1. Al3AuIr2Zr3 [P-62m]: DFT-r2SCAN N(EF) 0.33 per eV per atom
2. V3O2Te4 [C2/m]: r2SCAN+rVV10 N(EF) 0.48 per eV per atom
3. LaCo2As2 [P4/nmm]: DFT-r2SCAN N(EF) 0.53 per eV per atom
4. AuPt6Mo [P4/mmm]: DFT-r2SCAN N(EF) 0.85 per eV per atom